| Formula | System | Functional | Remark | Result |
|---|---|---|---|---|
| Mo(110), with half a layer of O in threefold hollows (2×1) | Si atom (in C3H9Si; bonded to 3 C, and to O of the surface) of reacted SiMe3(OEt) (split into C3H9Si (on O) and C2H5O (on Mo)), coverage 0.89 per nm² | PBEsol ΔSCF on r2SCAN+rVV10 geometries | its lab check passed, but had no case like this; other products may be lower | Si 2p3/2 core-level binding energy relative to E_F (calibrated against one experimental peak) 101.05 eV |
| Si(100)-(2×1), with one Cl on each dimer atom | surface Si atom (bonded to 3 Si, and to C of the adsorbate; 1.9 Å below the adsorbate-free surface's top heavy atom) beside reacted GaMe3 (split into C2H6ClGa (with Cl from the slab, with no bond to the surface) and CH3 (on Si)), coverage 0.85 per nm² | HSE06 ΔSCF on r2SCAN+rVV10 geometries | its lab check passed, but had no case like this; other products may be lower | Si 2p3/2 BE (vs. E_vac of the adsorbate-free surface, one-point calibration to experiment) 105.24 eV; Si 2p3/2 chemical shift referenced to the substrate's own Si 2p3/2 line 0.17 eV |
| bare (010) surface of NiSi (space group Pnma, b < a and b < c) | Si atom (in CH3Cl2Si; bonded to C and 2 Cl, and to Si of the surface) of reacted SiMeCl3 (split into CH3Cl2Si (on Ni and Si) and Cl (on Si)), areal coverage of 0.89 per square nanometer | PBEsol ΔSCF on r2SCAN+rVV10 geometries | its lab check passed, but had no case like this; the thin slab distorts; the surface is metastable, as it has a lower form; other products may be lower | Si 2p3/2 core-level binding energy relative to E_F (calibrated against one experimental peak) 101.32 eV; Si 2p3/2 chemical shift referenced to the substrate's own Si 2p3/2 line 1.55 eV |
| amorphous SiO2 with 4.1 OH per nm² | Si atom (in C2H8NSi; bonded to 2 H and N, and to O of the surface) of the adsorbed product of the step O-SiH(NMe2)2* → O-SiH2(NMe2)* + MeN=CH2 (earlier: SiH(NMe2)3 binds at O-H and loses NMe2 as HNMe2), coverage 0.69 per nm² | r2SCAN ΔSCF on r2SCAN+rVV10 geometries | its lab check passed, but had no case like this; one small patch, and a learned potential made the glass; the surface is metastable, as it has a lower form; the product may have lower forms | Si 2p3/2 BE (vs. E_vac of the adsorbate-free surface, one-point calibration to experiment) 107.63 eV; Si 2p3/2 chemical shift referenced to the substrate's own Si 2p3/2 line -1.23 eV; initial-state Si 2p3/2 chemical shift referenced to the substrate signal -1.24 eV; relaxation contribution to the Si 2p3/2 chemical shift with respect to the substrate peak 0.01 eV |
| pristine β-Si3N4(0001) | Si atom (in C3H9Si; bonded to 3 C, and to N of the surface) of the adsorbed product of the step SiMe3(NMe2) → SiMe3* + NMe2*, areal coverage of 0.67 per square nanometer | r2SCAN ΔSCF on r2SCAN+rVV10 geometries | its lab check passed, but had no case like this; the surface is metastable, as it has a lower form; the product may have lower forms | Si 2p3/2 BE (vs. E_vac of the adsorbate-free surface, one-point calibration to experiment) 106.65 eV; Si 2p3/2 chemical shift referenced to the substrate's own Si 2p3/2 line -0.16 eV; initial-state Si 2p3/2 chemical shift referenced to the substrate signal -0.24 eV; relaxation contribution to the Si 2p3/2 chemical shift with respect to the substrate peak 0.08 eV |
| clean CoSi2(111) surface with Si–Co–Si trilayer termination | surface Si atom (bonded to 2 Co and 2 Si, and to S of the adsorbate; level with the adsorbate-free surface's top heavy atom; one of 2 alike) beside adsorbed atomic S, areal coverage of 0.91 per square nanometer | PBEsol ΔSCF on r2SCAN+rVV10 geometries | its lab check passed, but had no case like this; a bond of the surface opens | Si 2p3/2 core-level binding energy relative to E_F (calibrated against one experimental peak) 99.45 eV; Si 2p3/2 chemical shift referenced to the substrate's own Si 2p3/2 line -0.12 eV |
| Al2O3 (amorphous, 7.2 surface OH per nm²) | Si atom (bonded to 2 H and 2 N) of intact adsorbed SiH2(NMe2)2, areal coverage of 0.90 per square nanometer | r2SCAN ΔSCF on r2SCAN+rVV10 geometries | its lab check passed, but had no case like this; one small patch, and a learned potential made the glass; the surface is metastable, as it has a lower form | Si 2p3/2 BE (vs. E_vac of the adsorbate-free surface, one-point calibration to experiment) 106.77 eV |
| Ir(111)-(2×2) with 0.25 ML of O in fcc sites | Si atom (in SiH; bonded to H, and to O and 2 Ir of the surface) of reacted SiH2 (split into SiH (on Ir and O) and H (on Ir)), areal coverage of 0.98 per square nanometer | PBEsol ΔSCF on r2SCAN+rVV10 geometries | its lab check passed, but had no case like this; other products may be lower | Si 2p3/2 core-level binding energy relative to E_F (calibrated against one experimental peak) 99.83 eV |
| clean Ru(0001) | Si atom (bonded to N and 3 C) of intact adsorbed SiMe3(NMe2), areal coverage of 0.99 per square nanometer | r2SCAN ΔSCF on r2SCAN+rVV10 geometries | its lab check passed, but had no case like this; the hole is probably overscreened in this small cell | Si 2p3/2 core-level binding energy relative to E_F (calibrated against one experimental peak) 101.15 eV |
| Si0.5Ge0.5(100)-(2×1), with one Cl on each dimer atom | surface Si atom (bonded to Cl and 3 Ge; 2.0 Å below the surface's top heavy atom) | r2SCAN ΔSCF on r2SCAN+rVV10 geometries | one random arrangement of the alloy | E_B(Si 2p3/2) (E_vac = 0, calibrated to one experimental line) 106.12 eV; Si 2p3/2 chemical shift referenced to the substrate's own Si 2p3/2 line 0.81 eV; initial-state Si 2p3/2 chemical shift referenced to the substrate signal 0.63 eV; relaxation contribution to the Si 2p3/2 chemical shift with respect to the substrate peak 0.18 eV |
| hydroxylated m-HfO2(001) at a bridging OH coverage of 7.6 nm⁻² | Si atom (in C3H9Si; bonded to 3 C, and to O of the surface) of reacted SiMe3Cl (split into C3H9Si (on O) and Cl (on Hf)), areal coverage of 0.95 per square nanometer | r2SCAN ΔSCF on r2SCAN+rVV10 geometries | its lab check passed, but had no case like this; other products may be lower | Si 2p3/2 BE (vs. E_vac of the adsorbate-free surface, one-point calibration to experiment) 105.88 eV |